First-principles data

InSb4F13 (I-4) by r2SCAN + spin-orbit coupling -> r2SCAN band gap with spin-orbit coupling 4.22 eV
K2Ag2TiTe4 (C222) by r2SCAN + spin-orbit coupling -> r2SCAN band gap with spin-orbit coupling 1.00 eV
triclinic C11H16N2O3 (#2) by r2SCAN + spin-orbit coupling -> r2SCAN band gap with spin-orbit coupling 3.35 eV
NH4OCN (P4/nmm) by r2SCAN + spin-orbit coupling -> r2SCAN band gap with spin-orbit coupling 5.24 eV
double perovskite Sr2ScNbO6 (#14) by r2SCAN + spin-orbit coupling -> r2SCAN band gap with spin-orbit coupling 3.53 eV
Li4CuNBr2 (Immm) by r2SCAN + spin-orbit coupling -> r2SCAN band gap with spin-orbit coupling 1.42 eV
monoclinic La2Be2O5 (#15) by r2SCAN + spin-orbit coupling -> r2SCAN band gap with spin-orbit coupling 4.45 eV
monoclinic Cs6AlAs3 (#11) by r2SCAN + spin-orbit coupling -> r2SCAN band gap with spin-orbit coupling 1.19 eV
trigonal AcZnIO6 (#149) by r2SCAN + spin-orbit coupling -> r2SCAN band gap with spin-orbit coupling 2.80 eV
cubic HgCd3Se4 (#215) by r2SCAN + spin-orbit coupling -> r2SCAN band gap with spin-orbit coupling 0.50 eV
NaGaGe2O6 (C2/c) by r2SCAN + spin-orbit coupling -> r2SCAN band gap with spin-orbit coupling 3.66 eV
rhombohedral Na3CdIn3Br8 (#166) by r2SCAN + spin-orbit coupling -> r2SCAN band gap with spin-orbit coupling 2.44 eV